DFT results

Within r²SCAN with HSE06 band edges, a N_O center in silver tantalate (space group R-3c) (μi fixed by the host's decomposition phases) (remark: further charges may be stable) is found to have an E_form (EF at midgap) of 4.97 eV. Within r²SCAN with HSE06 band edges, a V_Te center in Ta2O3(TeO3)2 (space group P21/c) (4e (0.13, 0.64, 0.82), under optimal growth conditions for forming this defect) is found to have an E_form (EF at midgap) of 4.39 eV. Within r²SCAN+rVV10 with HSE06 band edges, an Al_Zn center in CdZnSe2 (space group Pmn21) (in the growth limit that most favours this defect) is found to have an E_form (EF at midgap) of -0.32 eV. Within r²SCAN with HSE06 band edges, antisite Sm on the Sc sublattice in monoclinic Sm₂CoScO₆ (space group P2₁/c) (Δμ at the growth limit of lowest defect ΔH_f) (remark: further charges may be stable) is found to have an E_form (EF at midgap) of 1.86 eV. A V_Te center in P2Te2O9 (space group Cc) (lattice site 4a (0.03 0.47 0.06), growth environment most favourable for its incorporation) was studied in r²SCAN with HSE06 band edges (remark: further charges may be stable), where its E_form (EF at midgap) equals 3.93 eV. Within r²SCAN with HSE06 band edges, a Mo_La center in La3Mo4O16F (space group P-1) (most favourable growth environment for this defect, position 2i, (x, y, z) = (0.28, 0.66, 0.11)) is found to have an E_form (EF at midgap) of 2.06 eV. Within r²SCAN with HSE06 band edges, Te on As's site in BeAs2 (space group C2/c) (site 8f at 0.24 0.31 0.25, in the growth that favours it most) is found to have an E_form (EF at midgap) of 1.07 eV. A Ce_Zr center in reidite (zirconium silicate) (space group I41/a) (in the growth limit that most favours this defect) was studied in r²SCAN with HSE06 band edges, where its E_form (EF at midgap) equals 0.74 eV.